First-principles data

Q: What does DFT-LDA give for the (110) surface of KNa₂P (potassium sodium phosphide) [No. 225] (10.1 Å film)?
A: The E_vac − E_CBM is 2.04 eV.

Q: What does MS-PBEl give for a (010) film of Ge9C (about 8 Å thick)?
A: The E_vac − E_CBM is 4.44 eV.

Task: estimate the r²SCAN result for the (010) surface of SrMgH₄ (strontium magnesium hydride) [No. 36] (13.3 Å film).
Answer: E_vac − E_CBM 1.82 eV

Q: What does r²SCAN+D4 give for B5 N4 P1 (100) [No. 82] (6.0 Å film)?
A: The E_vac − E_CBM is 3.92 eV.

Task: estimate the TM result for Ga2 In3 P4 Sb1 (010) [No. 8] (6.2 Å film).
Answer: E_vac − E_CBM 4.65 eV

Q: What does N12-SX give for a sheet of InSbSe3 [P3m1] (1 layer) (remark: doubtful)?
A: The E_vac − E_CBM is 4.16 eV.

Task: estimate the HSE result for the (010) surface of CoPS (cobalt phosphosulfide) [No. 14] (5.3 Å film).
Answer: E_vac − E_CBM 4.41 eV

Q: What does GGA-PBEsol give for Os1 Sb1 Te1 (100) [No. 14] (12.1 Å film)?
A: The E_vac − E_CBM is 4.52 eV.

Task: estimate the HSE12s result for a cadmium atom occupying a gallium lattice site (site 4 of 6) in a sheet of Ga3 S2 Se1 (1 in 18) (remark: doubtful).
Answer: E_vac − E_CBM 5.46 eV

Q: What does r²SCAN give for the (100) surface of HgTl₄S₂ (mercury thallium sulfide) [No. 2] (7.8 Å film)?
A: The E_vac − E_CBM is 3.31 eV.

Task: estimate the GGA-PBEsol result for the (10-10) surface of CsSnBi intermetallic [No. 186] (4.0 Å film).
Answer: E_vac − E_CBM 3.60 eV

Q: What does r²SCAN+rVV10+SOC give for a sheet of BiAs3S6 [P21/m] (1 layer)?
A: The E_vac − E_CBM is 4.53 eV.

Task: estimate the r²SCAN result for a two-dimensional crystal of ordered Sn₀.₆Ge₀.₄Se₂ [No. 12] (1 layer).
Answer: E_vac − E_CBM 5.57 eV

Q: What does DFT-LDA give for a two-dimensional crystal of F4 Ge1 Mg1 [No. 1] (2 layers)?
A: The E_vac − E_CBM is 2.40 eV.

Q: What does rVV10 give for a sheet of AgNCO [P21/m] (2 layers)?
A: The E_vac − E_CBM is 4.67 eV.

Task: estimate the GGA-PBEsol result for the (100) surface of Ra₂ZrO₄ (radium zirconium oxide) [No. 139] (10.5 Å film).
Answer: E_vac − E_CBM 1.33 eV

Task: estimate the HSE result for the (11-20) surface of MgHgZn₂S₄ (magnesium mercury zinc sulfide) [No. 160] (3.9 Å film).
Answer: E_vac − E_CBM 3.24 eV

Q: What does HSE give for Cs2 F4 H2 Si1 (010) [No. 12] (8.8 Å film)?
A: The E_vac − E_CBM is 1.68 eV.

Q: What does HSE06+D3(BJ) give for a two-dimensional crystal of HfZrV₂S₈ (hafnium zirconium vanadium sulfide) [No. 12] (2 layers)?
A: The E_vac − E_CBM is 5.73 eV.

Task: estimate the r²SCAN result for the (11-20) surface of KAuCl₂ (potassium gold chloride) [No. 194] (5.0 Å film).
Answer: E_vac − E_CBM 2.14 eV

Task: estimate the HISS result for Cd2 S3 Se1 Zn2 (11-20) [No. 160] (8.0 Å film).
Answer: E_vac − E_CBM 3.66 eV

Task: estimate the N12-SX result for a (11-20)-oriented film of KBaBi intermetallic (about 12 Å thick).
Answer: E_vac − E_CBM 2.09 eV

Task: estimate the HSE result for the (001) surface of LaTaO₄ (lanthanum tantalate) [No. 88] (5.7 Å film).
Answer: E_vac − E_CBM 1.69 eV

Q: What does HISS+SOC give for Cu1 S1 Te1 Y1 (010) [No. 14] (7.4 Å film)?
A: The E_vac − E_CBM is 3.98 eV.